| formula | space group | system | theory | result |
|---|---|---|---|---|
| tetragonal gamma-AlLiO₂ | - | substitutional N on the O site, with 12.5% nitrogen | mBJ | total spin magnetic moment of the cell 1 μ_B; largest on-site spin moment 0.561 μ_B |
| RuTiSrBaO₆ | P4mm | - | DFT-PBE | density 6.144 g cm⁻³; average nearest-neighbor distance 2.139 Å; lattice parameter a 3.976 Å; length of lattice vector c 8.034 Å; average distance d_avg from Sr to the 12 nearest atoms 2.787 Å; average distance d_avg from Ba to the 12 nearest atoms 2.856 Å |
| NaK₃Te₂O₆ | P3̄ | - | r2SCAN+D3(BJ) | cell volume per atom 17.7 A^3/atom |
| Y2Re4SiGeC2 | Amm2 | - | DFT-PBE | DOS near EF (about ±0.4 eV) 0.534 states/eV per atom |